{"compound": "non-crystalline HfO₂ confined between the (001) faces of two TiN electrodes", "system": "Hf atom (bonded to 5 O at 2.02 to 2.21 Å, 1 H at 2.14 Å and 1 N at 2.42 Å; bonded to the added H; 2.5 Å into the amorphous HfO2 from the electrode's outer plane) at interstitial H (1.6 Å into the amorphous HfO2 from the electrode's outer plane) in a stack", "method": "LAK ΔSCF on r²SCAN geometries", "remark": "atoms' shifts narrowly missed their lab check; one small model of the interface; the stack has a lower, rebuilt form; includes a wider rearrangement of the stack; atoms move off their sites; without the defect, a final state screened by an electron from the metal, up to 1 eV under the poorly screened one; a final state screened by an electron from the metal, up to 1 eV under the poorly screened one; the frozen core made Hf's shifts 21% too large in test molecules", "ΔE_B(Hf 4f) relative to the same atom in the defect-free system [eV]": 0.86}
{"compound": "interstitial H near the interface of Si3N4 on GaN(1-100)", "system": "1.3 Å into the amorphous Si3N4 from interface 2, bonded to 1 N at charge +1, bonded to 1 Si at charge -1", "method": "hybrid DFT (HSE06)", "remark": "one site in one model; shallow levels aren't counted; its depth differs with its charge", "stable charge from the valence band maximum to the conduction band minimum of GaN [e]": 1}
{"compound": "rutile titanium dioxide", "system": "substitutional Co impurity at the Ti site (Co_Ti), charge +1, spin 1, about C1 symmetry, nucleus: O with 1 Co at 1.81 Å and 2 Ti at 2.21 to 2.23 Å, with the most spin, mean of 2 alike", "method": "r²SCAN on HSE06 geometries", "remark": "this charge is never the stable one", "eQV_zz/h at the ¹⁷O nucleus [MHz]": -6.19, "Voronoi spin population of the atom [electrons]": 0.602}
{"compound": "amorphous indium-zinc oxide (1:1 In:Zn)", "system": "O atom (bonded to 2 In and 2 Zn; 3.40 Å from the defect) at interstitial H (charge -1; as a hydroxyl; nearest metals In at 2.2 Å, Zn at 2.3 Å, Zn at 2.3 Å, Zn at 2.5 Å and Zn at 2.8 Å)", "method": "LAK on r²SCAN geometries", "remark": "such values missed their lab check; a learned potential made the glass; it may ionize in a larger cell; metals trap two of the electrons, and in HSE06 such forms are almost never as stable as charge +1", "¹⁷O quadrupole coupling C_Q (eQV_zz/h) [MHz]": 4.13}
{"compound": "amorphous indium-zinc oxide (2:1 In:Zn)", "system": "O atom (bonded to 3 In and 1 Zn; 3.37 Å from the defect) at an O vacancy holding one H (charge +1; as H on metal; the missing O was bonded to 2 In and 2 Zn; nearest metals Zn at 1.8 Å, Zn at 2.0 Å, In at 2.1 Å, In at 3.0 Å and In at 3.7 Å)", "method": "LAK on r²SCAN geometries", "remark": "such values missed their lab check; a learned potential made the glass; includes a lasting rearrangement of the glass; the sign means little, as η is near 1", "¹⁷O quadrupole coupling C_Q (eQV_zz/h) [MHz]": 1.76}
{"compound": "adsorbate-free Ir (111) facet", "system": "C atom (bonded to H, 2 C and Ru; C-C 1.42 to 1.44 Å, C-Ru 2.24 Å; one of 5 alike) of intact adsorbed RuCp2, 0.98 nm⁻² coverage", "method": "PBEsol ΔSCF on r²SCAN+rVV10 geometries", "remark": "its lab check passed, but had no case like this; partly dissociated, with a bond stretched by over 18%; at best metastable, as a reacted form is lower; a charge-transfer final state, so the main line may lie higher", "C 1s binding energy (referenced to the Fermi level, calibrated to one measured line) [eV]": 284.64}
{"compound": "baddeleyite-type hafnium oxide", "system": "Fe interstitial defect (Feᵢ), N↑ − N↓ equivalent to 4 μB at q = +2 and 3 μB at q = +1", "method": "HISS", "remark": "the host also self-traps holes; such barriers missed their lab check, and real ones can be far lower", "classical activation energy for hole capture at charge +1, from the CC diagram [eV]": 2.32, "Marcus-theory energy barrier to hole capture, initial charge +1 [eV]": 2.36}
{"compound": "Au diffusion along the coincidence interface of Cu(111) with N-terminated WC-type TaN(0001)", "system": "4:3 surface unit cells, twist angle 30°, in-plane strain in TaN of -0.6% and -0.6%", "method": "DFT-PBEsol", "remark": "the same calculation in r2SCAN missed its lab check; an idealized interface", "E(substitutional Au) − E(most stable Au state there) [eV]": 0.00, "energy of the Au_Cu–V_Cu pair relative to the most stable Au state there [eV]": 0.36}
{"compound": "amorphous In-Ga-Zn-O (In:Ga:Zn = 5:1:3)", "system": "O atom (bonded to 3 In and 1 Zn; 2.77 Å from the defect) at two interstitial H from a split H2 (charge 0; as one H on metal and a hydroxyl; the metals nearest to either H are Zn at 1.7 Å, Zn at 2.0 Å, In at 2.5 Å, In at 2.6 Å and In at 2.6 Å)", "method": "HSE06 on r²SCAN geometries", "remark": "such values missed their lab check; a learned potential made the glass", "¹⁷O quadrupole coupling C_Q (eQV_zz/h) [MHz]": -1.69}
{"compound": "the aqueous cleavage of the Si-N bond of SiF3-NHSiH3 (a cluster model of silicon nitride) by acid hydrolysis with H3O⁺", "system": "2 further explicit waters, etchant at 1 mol/L, associative path", "method": "LC-ωPBE-D3(BJ)/SMD//B3LYP-D4", "remark": "this method missed its lab check", "relative free energy ΔG of the adduct INT3 at 25 °C with the separated reactants as reference [kJ mol⁻¹]": -4.8, "ΔG(separated reactants → TS4) at 25 °C (H transfer with Si–O bond breaking) [kJ mol⁻¹]": 33.7, "free energy ΔG of the fourth reaction intermediate referenced to infinitely separated reactants (adduct, 25 °C) [kJ mol⁻¹]": 2.3, "Gibbs energy of the fifth transition state relative to the separated reactants (Si-N breaks and 2 H transfers, 25 °C) [kJ/mol]": 31.7, "relative Gibbs energy of the post-reaction complex (25 °C, separated reactants as zero) [kJ mol⁻¹]": -38.2}
{"compound": "Rh(CH₂CHCHCH₂) + O → Rh(CH₂CHCHCH) + OH reaction with all species adsorbed on Rh(100)", "method": "r²SCAN+rVV10//rev-vdW-DF2", "remark": "the same calculation in rev-vdW-DF2 missed its lab check", "reaction barrier referenced to the separately adsorbed reactants [eV]": 1.33}
{"compound": "4H-silicon carbide", "space_group": "P6₃mc", "system": "F interstitial defect neighboring a substitutional Mg impurity at the Si site (Fᵢ–Mg_Si), 4H polytype, charge -1, C1 but nearly Cs symmetry, local vibrational mode: the 3rd highest of 6 found about its light atoms, mostly of atoms other than the defect's F and Mg", "method": "PBEsol at r²SCAN's lattice", "remark": "the structure changed as it relaxed; further local modes may be missing; may lie within the host's longitudinal optical band", "harmonic frequency [cm^-1]": 963}
{"compound": "amorphous Al₂O₃ with a surface OH density of 7.2 nm⁻²", "system": "C atom (in a molecule with no bond to the surface; bonded to 2 H and 2 C; one of 2 alike) of intact adsorbed tricarbonyl(1,3-cyclohexadiene)ruthenium, 0.90 nm⁻² coverage", "method": "r²SCAN+rVV10", "remark": "one small patch, and a learned potential made the glass; the surface is metastable, as it has a lower form", "d_min(C–H) [Å]": 1.09, "maximum bond distance r_max(C–H) [Å]": 1.10, "shortest C–C bond [Å]": 1.51, "C-C bond length (max) [Å]": 1.53, "perpendicular height above the outermost heavy atom of the adsorbate-free substrate [Å]": 1.8}
{"compound": "aqueous reaction SiF₃-NHSi(NH₂)₃ + HF + H₃O⁺ (Si–N cleavage, silicon nitride cluster model)", "system": "microsolvated by 3 additional H2O, c(preassociated etchant) = 1 mol/L, associative path", "method": "ωB97M-V/SMD//B3LYP-D4", "remark": "this method missed its lab check; ωB97M-V's Si-N barriers are far below those from measured etch rates", "contribution of the gas-phase electronic energy to Δ‡G at T = 25 °C [kJ mol⁻¹]": 19.1, "implicit-solvent correction to the activation free energy at 25 °C [kJ mol⁻¹]": 31.7, "zero-point component ΔE_ZPE of the Gibbs activation energy at 25 °C [kJ mol⁻¹]": -11.6, "thermal enthalpy contribution to the Gibbs free energy of activation at 25 °C [kJ mol⁻¹]": -2.5, "ΔG‡ − ΔH‡ at 25 °C (entropic term, −TΔS‡) [kJ mol⁻¹]": 5.9}
{"compound": "SiH₂Cl* on Mo₃Si(110) (Si-terminated) with 17.0 O per nm² pre-adsorbed", "system": "supercell area of 1.35 nm²", "method": "rev-vdW-DF2", "remark": "the surface itself rearranges; the layer rearranges into a lower form than its reference; the layer has a lower arrangement that the search missed; the search may have missed a lower arrangement of the layer; may include a further rebuilding of the surface", "d_min(Si_ads-Si_surf) [Å]": 2.44, "nearest surface Si distance from adsorbate Cl [Å]": 2.28, "d(Si–H) in the adsorbate [Å]": 1.49, "d(Si–Cl) in the adsorbate [Å]": 2.26}
{"compound": "cubic zinc sulfide", "system": "Zn vacancy (V_Zn), N↑ − N↓ equivalent to 1 μB at q = -1 and 0 μB at q = -2", "method": "DD-r²SCAN", "remark": "one charge is never the lowest (negative U); such values missed their lab check", "E(q = -1, R_eq of q = -2) − E(q = -1, R_eq of q = -1) [eV]": 0.30, "Huang–Rhys factor for lattice relaxation after the charge-state change -2 → -1, evaluated in charge state -1": 16, "1D effective phonon energy ħΩ, charge -1, -1/-2 CCD [meV]": 16, "E(q = -2, R_eq of q = -1) − E(q = -2, R_eq of q = -2) [eV]": 0.46, "Huang–Rhys factor for lattice relaxation after the charge-state change -1 → -2, evaluated in charge state -2": 23, "1D effective phonon energy ħΩ, charge -2, -1/-2 CCD [meV]": 18}
{"compound": "gallium phosphide (GaP)", "system": "substitutional Ir impurity at the Ga site (Ir_Ga), spin state with total moment 0 μB for defect charge 0 and 1 μB for defect charge -1, metastable form of the defect at charge -1", "method": "DD-r²SCAN", "remark": "the spin is unsure; a lower electronic state was found; such values missed their lab check", "emission FWHM at 0 K for electron capture in charge state 0 [eV]": 0.11, "photoluminescence linewidth at 0 K for recombination of a valence-band hole with the defect in charge state -1 [eV]": 0.14}
{"compound": "adsorbed C₂H₆ on Al/Ru-terminated RuAl(110)", "method": "rev-vdW-DF2", "change in zero-point vibrational energy (ZPVE) upon adsorption [eV]": -0.02, "q_ads (Bader) [e]": -0.01, "adsorption-induced work function change at a coverage of one adsorbate per 1.01 nm² [eV]": -0.43, "ω_max of the adsorbate (harmonic) [cm^-1]": 3023}
{"compound": "Al(CH₃CH(CH₂)CH₃)Cl₂(ads) → AlCl₂(ads) + CH₃CH(CH₂)CH₃(ads) on D0₂₃ ZrAl₃(110) (Al-terminated)", "method": "rev-vdW-DF2", "remark": "this method puts whole depositions too far uphill", "reaction energy for separately adsorbed reactants and products [eV]": 0.32}
{"compound": "reaction Ni(CH2CHCH2)(Cp)* → Ni(CH2CHCH)(Cp)* + H* on Al/Ni-terminated NiAl(110) precovered with 4.3 C2H5 per nm²", "system": "supercell area of 0.94 nm²", "method": "rev-vdW-DF2", "remark": "the layer rearranges into a higher form than its reference, and a lower one may exist", "C-H bond length in the transition state (breaking bond) [Å]": 1.71, "TS imaginary mode frequency with a frozen slab (absolute value) [cm^-1]": 772, "Q_ads^TS (Bader, net) [e]": -0.46, "zero-point energy correction to the forward activation energy [eV]": -0.18}
{"compound": "PtAl2", "space_group": "Fm-3m", "system": "interstitial B, most stable site, B takes a site of Pt and pushes that atom out, B next to 8 Al, host Pt displaced off the lattice sites, B taken from α-rhombohedral B", "method": "PBEsol on rescaled r²SCAN geometries", "remark": "not checked against measurements; the lowest interstitial has a host atom off its site, which may take a high barrier to reach; in the undisturbed crystal it would dissolve less, bind to vacancies much more strongly and perhaps move faster", "dissolution energy neglecting zero-point vibrations [eV]": 1.28}
{"compound": "regular O atom (as a self-trapping site) near the interface of amorphous HfO2 on amorphous InGaZn4O7", "system": "interface 2, depth 3.6 Å into a-HfO₂, 3 hafnium neighbors", "method": "DFT (r2SCAN)", "remark": "one site in one model; the glass itself may hold the carrier; the same calculation in HSE06 missed its lab check", "(+1/0) charge transition level above the a-InGaZn₄O₇ VBM [eV]": 0.18}
{"compound": "O-covered GaAs(110) at a coverage of 4.4 O atoms/nm², starting from the clean surface", "system": "removal of one surface atom as GaO(g), 1.35 nm² supercell", "method": "HSE06//r²SCAN+rVV10", "remark": "not checked against measurements; a rebuilt layer, which a real surface needn't reach; an upper bound", "lowest-energy removal cost among the sites examined, any ligands taken off the surface [eV]": 6.33}
{"compound": "perovskite BaZrO3 with 1 Si for Zr in 8 formula units", "system": "stress-free, space group Cm, pseudocubic axes a ≤ b ≤ c", "method": "PBEsol on r²SCAN+rVV10 geometries", "remark": "this method missed its lab check; its symmetry isn't settled", "electronic contribution to the permittivity along a": 4.89, "ε^∞_bb": 4.89, "electronic (ion-clamped) permittivity along c": 4.89}